Computed values

Calculations on LiNiN in P-6m2, no. 187 with PBE yield a volume of 13 Å³ per atom.
With HSE06, we obtain for LiAlSiO4 in C2221 a calculated least direct gap of 7.01 eV.
Calculations on MgHAsO4 in P2_1/c, no. 14 with HSE06 yield a calculated least direct gap of 4.56 eV.
With r2SCAN+rVV10, we obtain for CaPbFe2O6 in C2/m, no. 12 a formation energy of -1.7 eV per atom.
With HSE06, we obtain for baddeleyite-type ScOF a calculated band gap of 6.4 eV.
Calculations on Cs3FeCl2F4 in P4/mmm, no. 123 with r2SCAN yield a formation energy of -2.6 eV per atom.
With r2SCAN, we obtain for Mn2Be3Si in P6_3/mmc, no. 194 a density of 4.79 g/cm³, a cohesive energy of 4.02 eV/atom and a states at Fermi level of 0.35 per eV per atom.
With r2SCAN+U+rVV10, we obtain for Fe2MoI6 in P-1, no. 2 a magnetic moment of 0.0 μB per atom.